DFT results

ordered Mg0.125Cd0.375Zn0.5O [No. 8], neutral native Cd interstitial, cell size N_atoms = 32; PBEsol; maximum host-atom displacement Δr_max 2.181 Å
ordered Hf0.25Zr0.75O2 [No. 121], neutral native Zr interstitial, cell size N_atoms = 24; PBEsol; maximum host-atom displacement Δr_max 0.225 Å
In6Al [C2/m], neutral H interstitial, 35-atom cell; PBE; maximum host-atom displacement Δr_max 0.308 Å
ordered Hf0.25Zr0.5Ti0.25O2 [No. 6], neutral O vacancy (site 4 of 8), cell size N_atoms = 24; PBE; maximum host-atom displacement Δr_max 0.227 Å
KH2N [P21/m], neutral N interstitial, 32-atom cell; r²SCAN; maximum host-atom displacement Δr_max 1.039 Å
Zn2GeO4 [I-42d], neutral Li interstitial, 28-atom cell; PBEsol; maximum host-atom displacement Δr_max 0.247 Å
AuLa [No. 63], neutral B interstitial, 24-atom supercell at -0.5% (001) epitaxial strain; PBEsol; maximum host-atom displacement Δr_max 0.173 Å
W3MoSe8 [Pmm2], neutral O interstitial, 24-atom cell; PBE+D3(BJ); maximum host-atom displacement Δr_max 0.604 Å
ordered ScGa0.5Al0.5O3 [No. 8], neutral H interstitial, cell size N_atoms = 30; r²SCAN; maximum host-atom displacement Δr_max 0.212 Å
CuPt-ordered Ga0.5Al0.5As, neutral F interstitial, cell size N_atoms = 28; PBEsol; maximum host-atom displacement Δr_max 0.288 Å
Al3As6Ga2In [No. 1], neutral O interstitial, cell size N_atoms = 24; PBE; maximum host-atom displacement Δr_max 0.473 Å
ordered Al0.25In0.75P [No. 215], neutral Li interstitial, cell size N_atoms = 32; r²SCAN; maximum host-atom displacement Δr_max 0.077 Å
Ti2GaC MAX phase [P63/mmc], neutral O interstitial, 32-atom cell; PBEsol; maximum host-atom displacement Δr_max 0.463 Å
Li2Si [No. 166], neutral Si vacancy, cell size N_atoms = 24; PBEsol; maximum host-atom displacement Δr_max 0.585 Å
Al6LaY [No. 187], neutral native Al interstitial, cell size N_atoms = 48; r²SCAN; maximum host-atom displacement Δr_max 0.401 Å
ordered Sn0.5Ge0.25Si0.25O2 [No. 5], neutral Li interstitial, cell size N_atoms = 24; r²SCAN; maximum host-atom displacement Δr_max 0.237 Å
ordered Sc0.8In0.2N [No. 12], neutral O interstitial, cell size N_atoms = 30; PBE; maximum host-atom displacement Δr_max 0.633 Å
SSiZr [No. 129], neutral native S interstitial, cell size N_atoms = 24; r²SCAN; maximum host-atom displacement Δr_max 1.478 Å
ordered CsI0.75Br0.25 [No. 229], neutral O interstitial, cell size N_atoms = 32; PBE; maximum host-atom displacement Δr_max 0.563 Å
La2NCl3 [Ibam], neutral N interstitial, 24-atom cell; PBEsol; maximum host-atom displacement Δr_max 1.135 Å
hexagonal Ge2Sb2Te5 [No. 164], neutral native Ge interstitial, cell size N_atoms = 36; rVV10; maximum host-atom displacement Δr_max 0.310 Å
spinel CdIn2O4 [No. 227], neutral H interstitial, cell size N_atoms = 28; PBE; maximum host-atom displacement Δr_max 0.416 Å
rock-salt HfN [No. 225], neutral native N interstitial, cell size N_atoms = 32; PBEsol; maximum host-atom displacement Δr_max 0.309 Å
GeBiSbTe4 [R3m], neutral Sb interstitial, 28-atom cell; rev-vdW-DF2; maximum host-atom displacement Δr_max 0.965 Å
CuIr [No. 166], neutral B interstitial, cell size N_atoms = 32; PBEsol; maximum host-atom displacement Δr_max 0.393 Å
Al3Ga3N5P [No. 156], neutral native Al interstitial, cell size N_atoms = 36; r²SCAN; maximum host-atom displacement Δr_max 1.066 Å
MgCdSn2O6 [R3], neutral Mg interstitial, 40-atom cell; PBE; maximum host-atom displacement Δr_max 0.429 Å
Hf3ZrO8 [Amm2], neutral O vacancy (site 1 of 6), 24-atom cell; PBE; maximum host-atom displacement Δr_max 0.099 Å
ordered Hf0.25Ti0.75O2 [No. 6], neutral H interstitial, cell size N_atoms = 24; LDA; maximum host-atom displacement Δr_max 0.338 Å
willemite-II N4Si3, neutral Li interstitial, cell size N_atoms = 28; PBE; maximum host-atom displacement Δr_max 0.211 Å
C3GeSi4 [No. 25], neutral Cu interstitial, cell size N_atoms = 32; r²SCAN; maximum host-atom displacement Δr_max 0.569 Å
ordered Ge0.25Si0.75O2 [No. 65], neutral He interstitial, cell size N_atoms = 24; r²SCAN; maximum host-atom displacement Δr_max 0.254 Å